Computed values

* CuPt9Mn2 [P4/mmm, #123]: r2SCAN Mn 3d projected DOS at the Fermi level (states/eV per Mn atom) 0.25, Pt 5d projected DOS at the Fermi level (states/eV per Pt atom) 0.83, Cu 3d projected DOS at the Fermi level (states/eV per Cu atom) 0.35
* Bi2Sr2Ra [P-3m1, #164]: r2SCAN+rVV10 electric field gradient V_zz at Bi 5.58 ×10²¹ V/m², Bi quadrupolar asymmetry parameter η_Q 0.00, modulus of the bismuth nuclear quadrupole coupling e²Qq/h 56.9 MHz, highest Bi NQR frequency 9.48 MHz
* RuYGe2 [Immm, #71]: r2SCAN mean atoms-in-molecules (AIM) basin volume for Y 15.4 Å³, mean atoms-in-molecules (AIM) basin volume for Ru 20.5 Å³, mean atoms-in-molecules (AIM) basin volume for Ge 19.8 Å³
* Ag2PtPd [P63/mmc, #194]: r2SCAN K_0 162 GPa
* ZnPd5Zr [P4/mmm, #123]: r2SCAN mean atomic volume 16 Å³/atom
* SnGaSc [Cmcm, #63]: r2SCAN bare conduction-electron plasma energy E_p 5.18 eV, minimum unscreened ħω_p over polarizations 4.50 eV, energy of the lowest-lying plasmon 14.35 eV, −ε′/ε″ (633 nm) 0.31, solar absorptance α_s (opaque) 35 %, luminous transmittance of a 10 nm thick film 22 %
* RuV3Ta2 [R-3m, #166]: r2SCAN theoretical electronic band gap E_g with SOC included 0.00 eV
* Pt3MgLa2Ge4 [P-4m2, #115]: r2SCAN K_0 117 GPa
* AgSrTe2 [I4/mmm, #139]: HSE06 theoretical electronic band gap 0.0 eV
* C14H9BrO3S [P21, #4]: r2SCAN+rVV10 DOS effective mass m_d* of the conduction band 12 m₀, N_c at room temperature 1.1e+21 cm⁻³, CB1–CB2 separation 0.00 eV, m_h* 13 m₀, hole DOS mass m_dh 11 m₀, N_v at room temperature 8.9e+20 cm⁻³
* Dy2S2ICl [Pmm2, #25]: r2SCAN+rVV10 electron effective mass along a 0.43 m₀, electron mass parallel to the c-axis 0.81 m₀, electron effective mass along the b axis 1.9 m₀
* ZnS2O6F2 [P-3, #147]: r2SCAN+rVV10 basal-plane hole effective mass 2.5 m₀
* Ir2AuTe4 [Fd-3m, #227]: r2SCAN+rVV10 Au 5d orbital occupancy per atom 9.7, gold 5d band centre (filled states only, Fermi level at zero) -4.51 eV, Ir 5d orbital occupancy per atom 8.0, iridium 5d band centre (filled states only, Fermi level at zero) -2.93 eV, Te 5s orbital occupancy per atom 1.8, tellurium 5s band centre (filled states only, Fermi level at zero) -12.06 eV
* UYBa2S6 [P21/c, #14]: r2SCAN+rVV10 mean atoms-in-molecules (AIM) basin volume for Ba 27.2 Å³, mean atoms-in-molecules (AIM) basin volume for Y 14.2 Å³, mean atoms-in-molecules (AIM) basin volume for U 18.0 Å³, mean atoms-in-molecules (AIM) basin volume for S 31.0 Å³
* Al2PtNi2CoMn2 [P-4m2, #115]: r2SCAN Pt 5d orbital occupancy per atom 9.1, platinum 5d band centre (filled states only, Fermi level at zero) -4.48 eV, Al 3p orbital occupancy per atom 2.7, aluminum 3p band centre (filled states only, Fermi level at zero) -4.09 eV
* Ra2AmOsO6 [Fm-3m]: r2SCAN abs. cross section per particle volume (small sphere in water, 400–700 nm) 4.4 μm²/μm³, abs. cross section per particle volume (small sphere in water, 700–1350 nm) 7.4 μm²/μm³
* HfLaN2 [R-3m, #166]: r2SCAN G 125 GPa, Young's modulus 309 GPa, Poisson's ratio σ 0.24, crystallographic density D_x 10 g/cm3, bulk modulus B 194 GPa, elastic anisotropy (universal index) 0.08
* Al3V2Ti2 [Cmmm, #65]: r2SCAN interband ε_2 averaged over 800–2500 nm 38
* 12R-PbI2 [R-3m]: r2SCAN+rVV10 Pb 6s orbital occupancy per atom 2.0, mean energy of the filled lead 6s states measured from the valence band edge -6.91 eV, Pb 6p orbital occupancy per atom 1.6, I 5p orbital occupancy per atom 5.3, mean energy of the filled iodine 5p states measured from the valence band edge -1.56 eV
* C5H11NO [P21/c, #14]: r2SCAN+rVV10 DOS effective mass m_d* of the conduction band 18 m₀, N_c at room temperature 2e+21 cm⁻³, CB1–CB2 separation 0.00 eV, m_h* 31 m₀, hole DOS mass m_dh 18 m₀, N_v at room temperature 2e+21 cm⁻³
* MoMnLaCaO6 [Pc, #7]: r2SCAN+U bandgap pressure coefficient α_P -33.2 meV/GPa, theoretical bandgap volume deformation potential α_V 4.88 eV, theoretical logarithmic volume derivative of the minimum direct bandgap 5.00 eV, logarithmic volume derivative of the magnetic moment 0.21, bulk modulus B 147 GPa
* NiCu2Rb3Br8 [P21/m, #11]: HSE06 theoretical bandgap E_g for a single spin orientation 2.55 eV
* LaAgGa2Al4 [P4/mmm]: r2SCAN La 5d orbital occupancy per atom 2.1, lanthanum 5d band centre (filled states only, Fermi level at zero) -2.88 eV, La 4f orbital occupancy per atom 0.2, lanthanum 4f band centre (filled states only, Fermi level at zero) -1.43 eV, Ag 4d orbital occupancy per atom 9.6, silver 4d band centre (filled states only, Fermi level at zero) -6.81 eV
* Zn4Ta3 [I4/mmm, #139]: r2SCAN DOS(E_F) (with SOC) 0.40 per eV per atom, E_coh with spin-orbit coupling 4.10 eV/atom
* AuAg2PdBa8 [P2/m, #10]: r2SCAN mean atomic volume 49 Å³/atom
* Np2Tc3Ge4 [P21/c]: r2SCAN volume magnetization μ_0M 0.49 T, Fermi-level spin polarization 39 %
* Co4FeMn5 [P4/mmm, #123]: r2SCAN logarithmic volume derivative of the magnetic moment 0.54, bulk modulus B 169 GPa
* RbTiIO6 [P312]: r2SCAN formation energy relative to the convex hull 22 meV atom⁻¹, cohesive energy 4.29 eV/atom, crystallographic density D_x 4.03 g/cm3, formation energy with SOC -1.639 eV/atom
* ULi2N2 [P-3m1, #164]: r2SCAN heat of formation -1.1 eV/atom
* V2BaF12 [C2, #5]: r2SCAN+rVV10 elastic constant C44 0.6 GPa, elastic constant C55 9.1 GPa, elastic constant C66 7.8 GPa, elastic constant C15 -1.4 GPa, elastic constant C25 -0.3 GPa, elastic constant C35 -1.7 GPa
* Ru5Mn24 [C2, #5]: r2SCAN magnetic moment 0.0 Bohr magnetons per atom
* AmLiRbO3 [Cmcm, #63]: r2SCAN mean atoms-in-molecules (AIM) basin volume for Rb 25.7 Å³, mean atoms-in-molecules (AIM) basin volume for Li 2.8 Å³, mean atoms-in-molecules (AIM) basin volume for Am 16.7 Å³, mean atoms-in-molecules (AIM) basin volume for O 16.8 Å³